transition-state theory on optB88-vdW//r2SCAN+rVV10 (no better than guessing on published processes) run on clean TiN(100) vs. amorphous Si3N4 (4.3 NH2/nm², 4.3 NH/nm²), initial uptake of RuO4 after the inhibitor thiophene (100 Pa; a full layer wherever it stays), under 10 Pa of precursor (remark: r2SCAN+rVV10 missed its lab check on sticking probabilities; first steps on ideal surfaces, not a film's selectivity; one patch of a glass that a learned potential made; the limits are for a further step that takes 1 s or no time; the slab has a lower form; this approach missed its lab check on selectivity) finished: lower bound on log₁₀(r_TiN(100)/r_Si3N4) at 350 °C = 6.7, log10 of the TiN(100)/Si3N4 uptake rate ratio, upper limit, at 350 °C = 8.4